SiF₄ on the bare copper (111) surface (undissociated, 1.14 molecules/nm²) was studied in rev-vdW-DF2 (remark: the same calculation in r2SCAN+rVV10 missed its lab check), where its electronic adsorption energy ΔE_ads, exothermic negative equals -0.19 eV.
Within HSE06 at r²SCAN's lattice, P on Ga's site in zinc-blende GaAs [F-43m] (charge +1, Td symmetry, local vibrational mode: the only one, 3-fold degenerate) (remark: the cell may be too small; may lie within the host's longitudinal optical band) is found to have a harmonic mode frequency ω (64-site supercell, Brillouin zone sampled at one point) of 319 cm⁻¹.
Within PBEsol ΔSCF on r²SCAN+rVV10 geometries, a surface O atom (bonded to Si, and to Si of the adsorbate; 0.4 Å below the adsorbate-free surface's top heavy atom) beside the adsorbed product of the step O-SiH(NMe2)2* → O-SiH2(NMe2)* + MeN=CH2 (earlier: SiH(NMe2)3 binds at O-H and loses NMe2 as HNMe2) on amorphous SiO₂ surface at a coverage of 4.1 OH per nm² (at a coverage of 0.69/nm²) (remark: its lab check passed, but had no case like this; one small patch, and a learned potential made the glass; the surface is metastable, as it has a lower form; the product may have lower forms) is found to have a binding energy E_b of the oxygen 1s level with respect to the vacuum level of the surface without adsorbates (calibrated to one measured line) of 538.23 eV and a XPS chemical shift of O 1s from the substrate component of 0.07 eV.
Within HSE06, N on W's site in free-standing monolayer WSi2N4 (remark: a charge is only barely stable; such values missed their lab check) is found to have a transition level ε(-1/-2) measured from the VBM of 2.57 eV, a transition level ε(-1/-2) measured down from the CBM of 0.06 eV and a CTL (-1/-2) w.r.t. vacuum of -2.91 eV.
MoO2Cl2 adsorbed on a full inhibitor layer of methanesulfonic acid (bound by MeSO3H + NH2* → CH3SO3* + NH3; 3.4 per nm²), less one molecule per cell, on non-crystalline Si₃N₄ with 4.3 surface NH₂ and 4.3 surface NH per square nanometer (1.16 nm² supercell) was studied in transition-state theory on optB88-vdW//r²SCAN+rVV10 (remark: not checked against measurements; one patch of a glass that a learned potential made; the slab has a lower form; with estimated vibrations), where its activation energy for molecular desorption from the Arrhenius equation at 400 °C equals 1.14 eV, its common logarithm of k_des in s⁻¹ for the molecularly adsorbed species leaving intact at 250 °C equals 7.2, its common logarithm of k_des in s⁻¹ for the molecularly adsorbed species leaving intact at 400 °C equals 9.6 and its common logarithm of k_des in s⁻¹ for the molecularly adsorbed species leaving intact at 550 °C equals 11.2.
Within r²SCAN-D4//ωB97X-D3(BJ), the gas-phase dissociative ionization e⁻ + BF3(NH3) → BF3⁺ + NH3 + 2 e⁻ (remark: not checked against measurements) is found to have an E_th (thermochemical, 0 K) of 15.67 eV.
Interstitial Co in Ni2Al3 [P-3m1] was studied in r2SCAN (remark: not checked against measurements; it's magnetic in only some functionals), where its ΔE_f relative to the most stable Co site (Ni-rich limit set by E_f = 0 for a native defect) equals 0.00 eV, its ΔE_f relative to the most stable Co site (Al-rich limit set by E_f = 0 for a native defect) equals 0.55 eV and its relative formation energy of Co (most stable site = 0) at chemical potentials midway between the two limits equals 0.06 eV.
Within r²SCAN+rVV10, Pca2₁ Hf₀.₅Zr₀.₅O₂ with 6.25% Ga on cation sites, compensated by vacancies on 1.56% of O sites (Hf₁₅Zr₁₅Ga₂O₆₃ SQS supercell, one configuration, matched to the polar phase's (001) plane at -1% biaxial strain, own lowest-energy orientation) is found to have an effective coordination number of gallium of 5.1, a mean bond length around Ga of 1.968 Å, an effective coordination number of hafnium of 6.7, a mean bond length around Hf of 2.122 Å, an effective coordination number of zirconium of 6.6 and a mean bond length around Zr of 2.130 Å.
gaseous MoCl(CO) (name: carbonylchloromolybdenum) was studied in ωB97M-V//ωB97X-D3(BJ), where its Mo 4d character of the excess-electron orbital in the relaxed anion equals 46 %, its C 2p character of the excess-electron orbital in the relaxed anion equals 29 %, its O 2p character of the excess-electron orbital in the relaxed anion equals 19 % and its root-mean-square orbital radius r_rms of the excess electron (relaxed anion) equals 1.7 Å.
the gas-phase dissociation GaCl3(OMe2) → GaCl3 + Me2O was studied in r²SCAN-D4//ωB97X-D3(BJ) (remark: not checked against measurements), where its bond dissociation energy at 0 K equals 1.05 eV.
Within HSE06 on r²SCAN geometries, an In atom (bonded to 6 O; 3.91 Å from the defect) at an O vacancy (charge 0; the missing O was bonded to 1 In, 1 Ga and 1 Zn; nearest metals Ga at 1.5 Å, In at 1.9 Å, Zn at 2.5 Å, Ga at 3.4 Å and Zn at 3.5 Å) in amorphous oxide with a metal composition of In:Ga:Zn = 2:1:1 (remark: such values missed their lab check, which had only other elements; a learned potential made the glass) is found to have a ¹¹⁵In NQCC (C_Q) of 241 MHz.
Within ωB97M-V//ωB97X-D3(BJ), gaseous Ga(AsH3) (name: (arsine)gallium) is found to have a Ga 4p AO contribution to the ionized MO (vertical ionization) of 82 %, a H 1s AO contribution to the ionized MO (vertical ionization) of 6 %, a contribution from outside the free atoms' occupied shells to the orbital emptied by vertical ionisation of 9 % and a r_rms of the orbital vacated on vertical ionisation of 2.1 Å.
Within r²SCAN+rVV10, the reaction O-H* + RuO4 → O-RuO3(OH)* on a-HfO₂ with a surface OH coverage of 6.7 per nm² (1.19 nm² supercell) (remark: one patch of a glass that a learned potential made) is found to have a newly formed H-O bond length in the product of 0.97 Å and a newly formed Ru-O bond length in the product of 1.86 Å.
The reaction Si-CH3 + HCl → Si-Cl + CH4 of one molecule with one Si-CH3 bond in methylated silica glass (SiCOH) with three Si atoms for every two methyl groups (simulation cell Si₂₇C₁₈O₄₅H₅₄) (for one representative 1.84 Å Si–C bond, attacked Si coordinated by 3 O and 1 C, leaving C by 3 H and 1 Si, at 111°, 111° and 111° to the breaking bond) was studied in r²SCAN on r²SCAN+rVV10 geometries (remark: barely checked against measurements; the glass is a bond-switching model; probably about 0.2 eV too low, to judge by coupled cluster on molecules), where its energy of the transition state with respect to the separated reactants (free molecule and glass) equals 1.92 eV and its E_TS − E(lowest state of the molecule beside the bond) equals 1.94 eV.
Within rev-vdW-DF2 on r²SCAN+rVV10 geometries, Ru single atom + V_Te(top) + V_Te(bottom), same column, in free-standing 1H-MoTe₂ monolayer (remark: not checked against measurements; assumes that the spin changes freely; leaving the opening costs more) is found to have an energy barrier for passing through the monolayer from the landing site of 0.57 eV.
Within binary-encounter-Bethe (BEB) theory on Hartree-Fock orbitals with an ωB97M-V threshold, gaseous BCl2(O2CH) (name: dichloro(formato)borane) (remark: not checked against measurements) is found to have an electron-impact ionisation rate coefficient for Maxwellian electrons at kT = 2 eV of 1.1e-16 m³/s, an electron-impact ionisation rate coefficient for Maxwellian electrons at kT = 3 eV of 1.2e-15 m³/s, an electron-impact ionisation rate coefficient for Maxwellian electrons at kT = 5 eV of 1e-14 m³/s and an electron-impact ionisation rate coefficient for Maxwellian electrons at kT = 10 eV of 6.4e-14 m³/s.
Within r2SCAN, an O atom (bonded to 2 In, 1 Ga and 1 Zn; 3.32 Å from the defect) at interstitial H (charge -1; as a hydroxyl; nearest metals In at 2.3 Å, Zn at 2.5 Å, In at 2.6 Å, Zn at 2.8 Å and In at 2.9 Å) in amorphous oxide with a metal composition of In:Ga:Zn = 4:2:3 (remark: such values missed their lab check; a learned potential made the glass; metals trap two of the electrons, and in HSE06 such forms are almost never as stable as charge +1; includes a lasting rearrangement of the glass) is found to have a ¹⁷O quadrupolar coupling constant C_Q of -2.05 MHz and a quadrupolar asymmetry parameter η_Q of 0.89.
Within B3LYP-D4/C-PCM, the first transition state in the aqueous cleavage of the Mo-O bond of MoO2(OH)-OMoO2OH (a cluster model of MoO3) by two HF (3 further explicit waters, etchant at 1 mol/L, its parts already together, a path on which the metal first binds the new group; at this point: Mo-F forms) is found to have a distance between the central Mo and the leaving O of 1.865 Å, an imaginary frequency magnitude of 65 cm⁻¹, a bond-forming Mo–F distance of 2.917 Å and a forming bond–leaving group bond angle of 81 deg.
Within ωB97M-V//ωB97X-D3(BJ), the homogeneous gas reaction in which SiCl(CH₃)₃ and AlH₃ swap ligands to yield SiH(CH₃)₃ and AlH₂Cl is found to have an Eckart tunneling correction factor for the highest transition state at 100 °C of 1, an Eckart tunneling correction factor for the highest transition state at 200 °C of 1, an Eckart tunneling correction factor for the highest transition state at 300 °C of 1 and an Eckart tunneling correction factor for the highest transition state at 400 °C of 1.
the reaction Hf(OH)₃(g) + e⁻ → Hf(OH)₂(g) + OH⁻(g) was studied in ωB97M-V//ωB97X-D3(BJ) (remark: not checked against measurements), where its E_th (thermochemical, 0 K) equals 3.63 eV.
An In atom (neighbours O at 2.11, 2.14, 2.20 and 2.28 Å; H at 1.80 Å; nearest metal Zn at 3.19 Å; 1.76 Å from the defect) at an O vacancy holding one H (charge +1; as H on metal; the missing O was bonded to 1 In, 1 Ga and 1 Zn; nearest metals In at 1.8 Å, Zn at 2.5 Å, Ga at 2.6 Å, In at 3.2 Å and Zn at 3.4 Å) in amorphous oxide with a metal composition of In:Ga:Zn = 1:1:4 was studied in HSE06 on r²SCAN geometries (remark: such values missed their lab check, which had only other elements; a learned potential made the glass), where its ¹¹⁵In NQCC (C_Q) equals -232 MHz and its quadrupolar asymmetry parameter η_Q equals 0.50.
the gas-phase dissociation ZrF4(NCMe) → ZrF3(NCMe) + F (NCMe: acetonitrile) was studied in PBE0-D3(BJ)//ωB97X-D3(BJ) (remark: not checked against measurements), where its bond dissociation energy at 0 K equals 6.55 eV.
Within PBEsol, randomly placed Al atoms on Y sites in cubic Al₂Y [Fd-3m] (concentration 18% on the yttrium sublattice, 5.9 per 100 sites overall) is found to have a smallest nearest-neighbour separation between yttrium atoms of 3.31 Å, a smallest separation between any yttrium atom and its nearest aluminum neighbour of 3.06 Å and a smallest nearest-neighbour separation between aluminum atoms of 2.66 Å.
the third transition state in the aqueous cleavage of the Ge-Cl bond of Ge(OH)3-Cl by H3PO4 (3 further explicit waters, etchant at 1 mol/L, associative path; at this point: Ge-Cl breaks and H transfer) was studied in B3LYP-D4/C-PCM, where its distance between the central Ge and the leaving Cl equals 2.496 Å and its imaginary frequency magnitude equals 434 cm⁻¹.
a Pca2_1 ZrO₂ (010) slab in vacuum (6 cation layers) (polar axis ∥ c, double-sided HF adsorption at 2 per 27 Å² per face) was studied in one-shot HSE06 on r²SCAN+rVV10 orbitals and geometries (remark: not checked against measurements), where its surface energy σ (mean of both faces, relative to the crystal and free HF at 0 K) equals -0.74 J m⁻², its E_form from bulk monoclinic P21/c and free molecular HF at 0 K equals -143.1 meV per cation, its energy of the parent bulk crystal relative to the bulk monoclinic (P21/c) phase equals 62.4 meV per cation and its total-energy change on adsorption per HF added to the pristine slab (negative if stabilizing) equals -2.079 eV.
Within DD-RSH-CAM, a Mg substitutional on In (MgIn) in bixbyite indium oxide [Ia-3] (substitutional on Wyckoff letter d (multiplicity 24), surrounded by 6 oxygen atoms averaging 2.19 Å away) (remark: this charge state isn't settled) is found to have a d_min(Mg–O), q = +3 of 1.96 Å, a Mg off-site displacement, q = +3 of 0.47 Å, a d_min(Mg–O), q = +2 of 2.05 Å, a Mg off-site displacement, q = +2 of 0.22 Å, a d_min(Mg–O), q = +1 of 2.07 Å and a Mg off-site displacement, q = +1 of 0.22 Å.
Within ωB97M(2) with measured sublimation enthalpies and rev-vdW-DF2's formation energy of the solid, the reaction Ti(CH3)Cl3(g) + 4 Al(CH3)3(g) + 7/2 H2(g) → TiAl(s) + 3 Al(CH3)2Cl(g) + 7 CH4(g) (remark: the same calculation in ωB97M-V missed its lab check) is found to have a heat of reaction at 298 K (ΔH) of -5.56 eV.
Within CCSD(T)//ωB97X-D3(BJ), the HfF₃⁻ + F dissociation channel of electron attachment to an isolated HfF₄ molecule (remark: not checked against measurements) is found to have an E_th (thermochemical, 0 K) of 5.63 eV.
A vacancy of O next to a vacancy of O in InGaZnO4 [P2/m] (with its cations ordered, on the O site with 3 In + 1 Zn neighbours at a mean 2.12 Å and the O site with 3 In + 1 Zn neighbours at a mean 2.12 Å, net spin 1 μB at charge +1 and 0 μB at charge 0, in a metastable form at charge 0) was studied in HISS + one-dimensional multiphonon theory with HSE06 coupling (remark: one charge is never the lowest (negative U); other routes probably dominate; such values missed their lab check badly, and real capture can be far faster), where its electron-capture cross section of the +1 charge state at 300 K, direct multiphonon process equals 1.3e-17 cm².
Within ωB97M-V//ωB97X-D3(BJ), the gas-phase dissociative ionization e⁻ + RhOCl → RhCl + O⁺ + 2 e⁻ (remark: not checked against measurements) is found to have an E_th (thermochemical, 0 K) of 17.32 eV.
SiH3 adsorbed on bare Si(100), with buckled dimers (p(2×2)) (coverage 0.85 per nm², intact) was studied in HSE06-D3//r²SCAN+rVV10 (remark: the same calculation in r2SCAN+rVV10 missed its lab check; at best metastable, as a reacted form is lower in r2SCAN+rVV10), where its electronic adsorption energy ΔE_ads, exothermic negative equals -2.90 eV.
Butylsilane adsorbed on clean (100)-oriented TiN surface (1.16 nm² supercell) was studied in r²SCAN+rVV10 (remark: not checked against measurements), where its energy of molecular adsorption, with negative values meaning bound equals -1.26 eV.